Calculated properties

Ta₄Nb₄CP₇ (Imm2); rev-vdW-DF2 (remark: doubtful: it includes the strain energy of another functional's geometry); mixing enthalpy with respect to Pmm2 TaNbP₂ and Pmm2 TaNbC₂ 58.42 meV per atom